| Crystal | System | Method | Remark | Shortest bond from adsorbate Cl to surface Y [Å] | Shortest bond from adsorbate Si to surface O [Å] | Largest change in Si-Cl bond length on adsorption [Å] | Largest change in Si-Si bond length on adsorption [Å] |
|---|---|---|---|---|---|---|---|
| Si2Cl6 adsorbed on bare bixbyite Y2O3(111) | coverage 0.52 per nm², intact | r2SCAN+rVV10 | at best metastable, as a reacted form is lower in r2SCAN+rVV10 | 2.86 | 1.64 | 0.260 | 0.075 |